First-principles data

HSE predicts that Cu substituting for Au in Ba5Au2Ga (space group Fmmm) (1 in 8) has a D(E) averaged from about 0.4 eV below to about 0.4 eV above EF of 0.827 states/eV per atom.
GGA-PBEsol predicts that Ni substituting for Cu in Zr2CuTe4 (space group I41/amd) (1 in 4) has a D(E) averaged from about 0.4 eV below to about 0.4 eV above EF of 0.488 states/eV per atom.
TM gives Zr3MoRh2 (space group P-3m1) a D(E) averaged from about 0.4 eV below to about 0.4 eV above EF of 0.576 states/eV per atom.
r²SCAN gives the Ni_Co defect (site 1 of 2) in FeCo6Ge (space group P-6m2) (1 in 18) (remark: doubtful: the cells may differ in a second way, such as a distortion that only some of them made, so their differences needn't come from the stated change) a D(E) averaged from about 0.4 eV below to about 0.4 eV above EF of 0.860 states/eV per atom and a spin polarisation near the Fermi level of -64.11 %.
MS0 predicts that Zr3PAs (space group Cmcm) has a D(E) averaged from about 0.4 eV below to about 0.4 eV above EF of 0.581 states/eV per atom.
HSE12 predicts that Pb substituting for Ir (site 2 of 2) in TaIr (space group Pmma) (1 in 12) has a D(E) averaged from about 0.4 eV below to about 0.4 eV above EF of 0.542 states/eV per atom.
N12 gives Ni substituting for Fe in Y2Mn3FeSi4 (space group P-4m2) (1 in 4) a D(E) averaged from about 0.4 eV below to about 0.4 eV above EF of 0.678 states/eV per atom, a spin polarisation near the Fermi level of -13.26 %, a total magnetization of the cell of 25.34 Bohr magnetons and a maximum spin magnetic moment on a single atom of 2.100 Bohr magnetons.
GGA-PBEsol predicts that the neutral Zn_Y defect in YRhZn (space group P31m) (27-atom cell) has a D(E) averaged from about 0.4 eV below to about 0.4 eV above EF of 0.493 states/eV per atom.
GGA-PBEsol predicts that the Nb_Ta defect in TaCo2Ga (space group Fm-3m) (1 in 8) has a D(E) averaged from about 0.4 eV below to about 0.4 eV above EF of 0.540 states/eV per atom and a spin polarisation near the Fermi level of -5.44 %.
r²SCAN+rVV10 predicts that LaNi2SbC (space group Cmcm) has a D(E) averaged from about 0.4 eV below to about 0.4 eV above EF of 0.714 states/eV per atom.
HSE03 predicts that Sn2AsTe (space group P-3m1) has a D(E) averaged from about 0.4 eV below to about 0.4 eV above EF of 0.413 states/eV per atom.
GGA-PBEsol gives W2MoN3 (space group P-6m2) a D(E) averaged from about 0.4 eV below to about 0.4 eV above EF of 0.522 states/eV per atom.
r²SCAN predicts that the C_Se defect in Y5NiSe4 (space group I4/m) (1 in 12) has a D(E) averaged from about 0.4 eV below to about 0.4 eV above EF of 0.593 states/eV per atom.
HSE predicts that the Cu_In defect in rock-salt InTe (1 in 16) has a D(E) averaged from about 0.4 eV below to about 0.4 eV above EF of 0.357 states/eV per atom.
r²SCAN+D3(BJ) gives Ca5Mg (space group P-6m2) a D(E) averaged from about 0.4 eV below to about 0.4 eV above EF of 1.109 states/eV per atom.
GGA-PBEsol gives the neutral V_Si defect (next to 2 Ge, 2 Mo, 2 Si and 2 Ta) in TaMo3Ge4Si4 (space group Pm) (24-atom cell) a D(E) averaged from about 0.4 eV below to about 0.4 eV above EF of 0.415 states/eV per atom.
GGA-PBEsol gives the Li_Mg defect (12-fold site) in Mg2ScCu (space group C2/m) (1 in 16) a D(E) averaged from about 0.4 eV below to about 0.4 eV above EF of 0.687 states/eV per atom.
GGA-PBEsol predicts that TiW6 (space group R-3m) has a D(E) averaged from about 0.4 eV below to about 0.4 eV above EF of 0.461 states/eV per atom.
r²SCAN predicts that TaNbMoAl9 (space group Cm) has a D(E) averaged from about 0.4 eV below to about 0.4 eV above EF of 0.186 states/eV per atom, a spin polarisation near the Fermi level of 16.13 % and a maximum spin magnetic moment on a single atom of 0.509 Bohr magnetons.
HSE predicts that the neutral V_Ta defect (site 1 of 5) in HfTa7C8 (space group P2/m) (32-atom cell) has a D(E) averaged from about 0.4 eV below to about 0.4 eV above EF of 0.230 states/eV per atom.
r²SCAN+rVV10 gives MgTiNi4 (space group F-43m) a D(E) averaged from about 0.4 eV below to about 0.4 eV above EF of 0.784 states/eV per atom.
GGA-PBEsol predicts that the neutral Ag_Pd defect in Mg4RhPd2Ag (space group R-3m) (32-atom cell) has a D(E) averaged from about 0.4 eV below to about 0.4 eV above EF of 0.400 states/eV per atom.
r²SCAN predicts that Ir substituting for V in a sheet of PdV2Te6 (1 in 6) has a D(E) averaged from about 0.4 eV below to about 0.4 eV above EF of 0.390 states/eV per atom, a spin polarisation near the Fermi level of 31.08 %, a total magnetization of the cell of 6.889 Bohr magnetons and a maximum spin magnetic moment on a single atom of 1.924 Bohr magnetons.
HSEsol predicts that Mg2YSnN (space group P4/mmm) has a D(E) averaged from about 0.4 eV below to about 0.4 eV above EF of 0.054 states/eV per atom.